- wurtzite GaN [P63mc], vacancy of N next to interstitial H, charge +1, spin 1/2, about Cs symmetry, nucleus: Ga with 1 H at 1.79 Å and 3 N at 1.90 to 1.93 Å, 3.43 Å from the atom with the most spin: HSE06 (remark: this charge is never the stable one; the isotropic part lacks core polarization) ⁶⁹Ga isotropic hyperfine coupling 54.1 MHz, axial hyperfine coupling constant b of ⁶⁹Ga (with A∥ = a + 2b) 5.99 MHz